Si–N bond-breaking reaction between OH⁻ and a cluster mimicking silicon nitride (Si(NH₂)₂F-NH₂) under aqueous conditions, 3 added explicit waters, c(etchant) = 1 mol/L, along the associative path | ωB97M-V/SMD//B3LYP-D4 (remark: this method missed its lab check) | electronic energy of the reactant complex relative to the separated reactants: -34.4 kJ/mol | electronic energy of the first transition state relative to the separated reactants (Si-O forms and H transfer): -13.4 kJ/mol | electronic energy of the first intermediate relative to the separated reactants (adduct): -85.9 kJ/mol | electronic energy of the second transition state relative to the separated reactants (H transfer): -65.0 kJ/mol | electronic energy of the second intermediate relative to the separated reactants (adduct): -87.4 kJ/mol | electronic energy of the third transition state relative to the separated reactants (H transfer): -76.8 kJ/mol
amorphous InGaZnO4, Zn atom (bonded to 4 O; to 5 O without the defect; 2.44 Å from the defect) at an O vacancy holding one H (charge +1; as H on metal; the missing O was bonded to 2 Ga and 1 Zn; nearest metals Ga at 1.9 Å, Zn at 2.4 Å, Ga at 2.9 Å, Ga at 3.0 Å and In at 3.5 Å) | HSE06 on r2SCAN geometries (remark: such values missed their lab check; a learned potential made the glass) | quadrupole coupling C_Q of ⁶⁷Zn: 27.1 MHz
F absorbed interstitially just beneath the NiSi(111) surface with Ni/Si termination, axes b < a < c, the most weakly bound atom of an adsorbed layer of 5.2 F atoms/nm² (4 per cell), with the others left on the surface, most stable site up to 2.15 Å deep | RPBE on rescaled rev-vdW-DF2 geometries (remark: the same calculation in rev-vdW-DF2 missed its lab check on pure metals; metastable, as a structure with another adatom moved lies lower) | energy relative to F on the surface: 4.03 eV
pre-reaction complex of the gas-phase protolysis Al(CH₃)₃ + CH₃CH(CH₃)OH → Al(CH₃CH(CH₃)O)(CH₃)₂ + CH₄, total electron spin 0 | ωB97M-V//ωB97X-D3(BJ) (remark: not checked against measurements) | enthalpy at 298 K relative to the separated reactants: -86.4 kJ/mol
wurtzite AlN with Ca on 8.33% of the cation sites and Zr on 8.33% of the cation sites, (0001) film at -3% biaxial strain, one quasi-random Al40Ca4Zr4N48 cell | r2SCAN+rVV10 (remark: this method missed its lab check) | optical permittivity perpendicular to c: 4.67 | optical permittivity along c: 4.92
amorphous SiO₂ with 4.1 OH per 100 Å² of surface, reaction O-H* + Zr(NMe2)4 → O-Zr(NMe2)3* + HNMe2 (Zr(NMe2)4 = tetrakis(dimethylamido)zirconium) at a full inhibitor layer of acetic acid (bound by AcOH + OH* → C2H3O2* + H2O; 3.4 per nm²), less one molecule per cell,, supercell area of 1.45 nm² | ωB97M-V//r2SCAN+rVV10 (remark: not checked against measurements; from a constrained structure, not a true saddle; one patch of a glass that a learned potential made; the slab has a lower form) | transition-state energy (relative to the separated reactants): -0.91 eV | activation barrier (from the adsorbed state): 0.17 eV
bare Rh(111), surface Rh atom (bonded to H and 9 Rh, and to Si of the adsorbate; 0.1 Å above the adsorbate-free surface's top heavy atom; one of 2 alike) beside reacted SiH3 (split into SiH (on Rh) and 2 × H (on Rh)), coverage 1.01 per nm² | RPBE ΔSCF on r2SCAN+rVV10 geometries (remark: its lab check passed, but had no case like this; other products may be lower) | core-level Rh 3d5/2 binding energy (from the Fermi level, calibrated to one measured line): 307.02 eV | core-level Rh 3d5/2 binding-energy shift (relative to the substrate's own line): -0.20 eV
alpha-aluminum oxide (R-3c, rhombohedral), defect pair of a fluorine dopant on an oxygen site and a zinc dopant on an aluminum site, charge 0, atom: Zn with 5 O at 1.89 to 2.22 Å and 1 F at 2.36 Å, part of the defect | r2SCAN ΔSCF (remark: such values missed their lab check, which had only other elements) | core-level Zn 2p binding-energy shift (relative to Zn on Al's site at charge -1): 0.75 eV | initial-state part of the Zn 2p shift (relative to Zn on Al's site at charge -1): 0.80 eV | final-state (screening) part of the Zn 2p shift (relative to Zn on Al's site at charge -1): -0.05 eV